Calculated properties

| formula | system | method | A_iso(¹³C) [MHz] | b(¹³C) (where A∥ = a + 2b) [MHz] | local spin population from Voronoi analysis [electrons] | Ns↑ − Ns↓ in the atom's PAW sphere [electrons] | p-orbital spin population in the atom's PAW sphere [electrons] |
|---|---|---|---|---|---|---|---|
| 4H-SiC | Se_C, 4H polytype, charge +1, spin 1/2, on the hexagonal site of C, about Cs symmetry, nucleus: C with 4 Si at 1.85 to 1.89 Å, 4.4 Å from the atom with the most spin, mean of 3 alike | HSE06 | 21.4 | 0.96 | 0.011 | 0.003 | 0.005 |